Calculated properties

| Formula | Symmetry | System | Theory | Result | expt. |
|---|---|---|---|---|---|
| Ni2Sc2Ge | Immm | - | optB88-vdW | density of states within about 0.2 eV of the Fermi energy 0.805 states/eV per atom | - |
| BiHgCsF6 | P312 | - | HSE06 | C33 16.97 GPa; C44 7.43 GPa; Hill-averaged Poisson ratio 0.356; isotropic aggregate V_P 2.383 km s⁻¹; transverse wave speed c_T in a polycrystalline solid 1.126 km s⁻¹; Debye temperature from elastic constants 131.2 K | - |
| TiO2(B) | C2/m | +1.5% shear strain between [001] and [010] | HSE06+BSE | E_B of the lowest-lying direct exciton 0.536 eV; excitation energy of the lowest-lying bright excitonic state 4.029 eV; real part of the complex refractive index at 589 nm with excitonic effects 2.455 | unstrained TiO2 (orthorhombic): refractive index = 2.586 (293 K); unstrained TiO2 (rutile, P42/mnm): exciton binding energy = 4 meV, or 0.004 eV (1.6 K, approximate, 1s exciton peak below main edge, wavelength-modulated optical absorption) |
| ScK2CsP2O8 | P-3m1 | +2.4% uniaxial strain along [11-20], other dimensions held | HSE06 | computed energy gap 5.96 eV | - |
| Pd3CoSi8 | Pm-3m | - | SevenNet-0 (machine-learned potential) | isotropic aggregate V_P 5.339 km s⁻¹; transverse wave speed c_T in a polycrystalline solid 1.907 km s⁻¹; Debye temperature from elastic constants 258.4 K | - |
| B2NAs | P-4m2 | at 5 GPa | r²SCAN | lattice parameter a 2.966 Å; c 4.251 Å; D_calc 4.908 g/cc; mean NN distance 1.769 Å; d_min(B–first shell) 1.703 Å; maximum first-shell bond length around boron 1.703 Å | - |
| HfZr2S2Se4 | P3m1 | +1.5% biaxial strain in the (0001) plane | rVV10 | total energy per atom referenced to zero strain 4.603 meV per atom; average in-plane stress (σ_xx + σ_yy)/2 (tensile > 0) 1.926 GPa | - |
| ordered AlTeBr0.5I0.5 | Cm | - | r2SCAN+D3(BJ) | electron band mass 0.35 m_0 | - |